{"formula": "Mg4Pt3Au", "sg": "P4/mmm", "case": "(100) surface, ending in half a plane of Mg over Pt3Au", "xc": "r2SCAN", "workfunction [eV]": 3.50}
{"formula": "strontium tungsten nitride Sr3WN4", "sg": "No. 31", "case": "antisite tungsten on the nitrogen sublattice, 4b position, fractional coordinates 0.2, 0.69, 0.55, optimal growth conditions for forming the defect", "xc": "r²SCAN with HSE06 band edges", "remark": "further charges may be stable", "formation energy at the VBM for charge state +2 [eV]": 3.99, "formation energy at the VBM for charge state +1 [eV]": 5.26, "formation energy at the VBM for charge state 0 [eV]": 7.53, "formation energy at the VBM for charge state -1 [eV]": 10.81, "formation energy at the VBM for charge state -2 [eV]": 13.73, "formation energy at the VBM for charge state -3 [eV]": 17.16}
{"formula": "wurtzite GaN", "sg": "No. 186", "case": "arsenic–cadmium complex (As_N–Cd_Ga)", "xc": "HSE06", "remark": "As_N–Cd_Ga(+3) can rearrange into a lower defect; As_N–Cd_Ga can rearrange into a lower defect", "metastable (3+/2+) defect level above the top of the valence band [eV]": 0.91, "metastable (3+/2+) defect level below the bottom of the conduction band [eV]": 2.29}
{"formula": "barium magnesium telluride BaMgTe2", "sg": "No. 62", "case": "hydrogen interstitial", "xc": "r²SCAN+rVV10 with HSE06 band edges", "(+/-) defect level above the top of the valence band [eV]": 0.81, "(+/-) defect level below the bottom of the conduction band [eV]": 1.14}
{"formula": "C8H4F3N", "sg": "P21/c", "case": "F vacancy, site 4e at 0.2 0.61 0.25, in equilibrium with the phases into which the crystal would decompose", "xc": "r²SCAN+rVV10 with HSE06 band edges", "remark": "further charges may be stable", "formation energy at the VBM for charge state +1 [eV]": 0.29, "formation energy at the VBM for charge state 0 [eV]": 1.63}
{"formula": "SnN2Se2 (100) surface", "sg": "No. 12", "case": "Se termination above N, from the bulk band edges", "xc": "r²SCAN+rVV10", "VBM depth below vacuum [eV]": 6.54}
{"formula": "barium calcium aluminum arsenide Ba2CaAl2As4", "sg": "No. 12", "case": "promethium incorporated on the calcium sublattice", "xc": "HSE06", "remark": "4f levels left out", "(+/0) defect level above the top of the valence band [eV]": 0.82, "(+/0) defect level below the bottom of the conduction band [eV]": 0.01}
{"formula": "ordered zinc blende Si0.5Ge0.5", "case": "diffusion of interstitial gallium, singly positive", "xc": "RPA+ on HSE06's orbitals", "activation energy for 3D migration [eV]": 1.38}
{"formula": "Ba3Nb2O2(PO4)4 (001) surface", "sg": "No. 2", "case": "O termination above BaO, from the bulk band edges", "xc": "r2SCAN", "conduction band minimum below the vacuum level [eV]": 2.87}
{"formula": "CuAu-ordered Ga0.5Al0.5N", "case": "magnesium incorporated on the aluminum sublattice", "xc": "HSE06", "remark": "further charges may be stable", "(0/-) defect level above the top of the valence band [eV]": 0.51, "(0/-) defect level below the bottom of the conduction band [eV]": 3.65}
{"formula": "Zr4C2BiP", "sg": "P-6m2", "case": "neutral Zr vacancy, site 2h at 1/3 2/3 0.18, Zr-rich", "xc": "r2SCAN", "formation enthalpy [eV]": 3.69}
{"formula": "Ba-Cu-Ga compound BaCuGa", "sg": "No. 2", "xc": "r²SCAN+rVV10", "V/N [Å³/atom]": 29.3}
{"formula": "cubic ZnIn2S4", "case": "sulfur vacancy, under the most favorable growth conditions for the defect", "xc": "r²SCAN with HSE06 band edges", "remark": "further charges may be stable", "formation energy at the VBM for charge state +2 [eV]": -1.78, "formation energy at the VBM for charge state 0 [eV]": 1.86}
{"formula": "Ta-Co compound Ta2Co", "sg": "No. 140", "case": "(211)-oriented surface, Co termination above Ta", "xc": "r2SCAN", "workfunction [eV]": 4.42}
{"formula": "ErMoO4Cl", "sg": "No. 12", "case": "native oxygen interstitial, under the most favorable growth conditions for the defect", "xc": "r²SCAN with HSE06 band edges", "defect formation energy at mid-gap [eV]": 3.05}
{"formula": "Ba6Ni5O15", "sg": "R32", "case": "(11-20) surface, ending in 2 Ba over BaO2, from the bulk band edges", "xc": "HSE06", "conduction band minimum below the vacuum level [eV]": 1.32}